First-principles data

Crystal	Space group	Functional	Remark	Volume [Å³/atom]
LaBiFe$_{2}$O$_{6}$	R32	MACE-MPA-0 (machine-learned potential)	-	12.5
HfTaZr	P3m1	vdW-DF3-opt1	-	20.2
Sn$_{4}$Cd$_{2}$Te$_{3}$S$_{3}$	Amm2	r2SCAN+SOC	-	27.5
Sb$_{6}$S$_{3}$Se$_{2}$Te$_{4}$	Cm	rVV10	-	30.2
Cu$_{3}$AgSb$_{4}$	Cm	DFT-PBEsol	-	19.2
V$_{2}$Cu	Fmmm	BEEF-vdW	-	13.0
Ir$_{2}$Sn$_{3}$	C2/c	DFT-r2SCAN	-	21.8
SrRhBi	P2$_{1}$/m	DFT-PBEsol	-	28.9
CrSeBr	Pmmn	rVV10	-	24.2
Rh$_{7}$Co$_{2}$	P-31m	r2SCAN+rVV10	not the ground state	13.2
MgCdZn2Te4	Cm	DFT-PBEsol	-	30.8
RuTlF$_{6}$	R-3m	DFT-r2SCAN	-	16.1
Cd$_{2}$SPo	I-42d	r2SCAN-L	-	31.5
Ca$_{4}$Po$_{3}$Te	Pm-3m	GAM	-	36.8
Mg$_{3}$Y$_{3}$PdCu$_{2}$	P-62m	DFT-PBEsol	-	20.9
Ni2CuS6	C2/m	HSE06+D3(BJ)	-	15.7